| Compound | Symmetry | Case | Method | Remark | Isotropic part of the manganese-55 hyperfine interaction [MHz] | ⁵⁵Mn dipolar HFC constant (A∥ − A_iso)/2 [MHz] |
|---|---|---|---|---|---|---|
| monoclinic ZrO2 | #14 | Mn_Zr, charge -1, spin 2, about C1 symmetry, nucleus: Mn with 6 O at 1.89 to 2.28 Å, part of the defect and with the most spin | PBEsol on HSE06 geometries | transition-metal guests' couplings missed their lab check; the orbital term is left out, and may be large | -107 | 28.2 |